Simulation summary

crystal; space group; method; cell volume per atom [Å^3/atom]
CuLi2Sb; Cmcm; r2SCAN; 17.3
Zn2MgAs2; P42/nmc; r2SCAN; 21.3